DFT results

Sr4IrZn3 [Pm] | r2SCAN meta-GGA | density: 5.19 g cm⁻³ | energy relative to the most stable decomposition products: 15 meV/atom | cohesive energy (E_coh): 2.60 eV/atom | Fermi-level density of states: 0.57 per eV per atom
ZrFe2P2 [I4/mmm] | r2SCAN meta-GGA | density: 6.98 g cm⁻³ | energy relative to the most stable decomposition products: 46 meV/atom | cohesive energy (E_coh): 5.15 eV/atom | Fermi-level density of states: 0.36 per eV per atom